DFT results

Formula & Symmetry & System & Method & Remark & Result \\
\hline
FeZnSnO$_{4}$ & Imma & - & r²SCAN & - & lattice constant a 5.968 Å; lattice constant b 6.270 Å; lattice constant c 8.790 Å \\
Mg$_{2}$Sc$_{3}$Cu & P4/mmm & (110) facet, thickness t = 6.9 Å & r²SCAN & - & surface energy 1.21 J/m² \\
potassium tantalum oxide (KTaO$_{3}$) & R$\bar{3}$ & (11$\bar{2}$0) facet, thickness t = 10.9 Å & TM & doubtful: it includes the strain energy of another functional's geometry & surface energy 0.65 J/m² \\
delafossite YCuO2 & R-3m & In substituting for Cu, 1 in 13 & LDA & doubtful: it includes the strain energy of another functional's geometry & substitution energy 0.30 eV \\
AgIBr2 & C2/m & Zn substituting for Ag, 1 in 8 & r²SCAN & - & lattice constant a 7.439 Å; lattice constant b 4.212 Å; lattice constant c 8.077 Å; mean distance from the doped site to its 6 nearest neighbours 2.698 Å; change in volume per atom -0.877 % \\
NbW$_{4}$ & C2/m & (110) facet, thickness t = 8.5 Å & r²SCAN & - & calculated band gap 0.00 eV \\
Cu$_{2}$SiSe$_{3}$ & Imm2 & (010) facet, thickness t = 11.5 Å & r²SCAN & - & ionization energy 4.52 eV \\
Ta7NbC8 & P2/m & - & r²SCAN & - & lattice constant a 5.468 Å; lattice constant b 3.156 Å; lattice constant c 10.47 Å \\